Computed values

Crystal  Space group  Case  Method  Result
MgAu5Ag2  I4/mmm  -0.75% biaxial strain in the (100) plane  PET-OMAD-S (machine-learned potential)  energy relative to the unstrained structure 0.805 meV atom⁻¹; half-trace of the in-plane stress tensor (compression negative) -1.041 GPa
Al6BAs7  No. 160  -  PBEsol  effective mass of electrons 0.10 m_0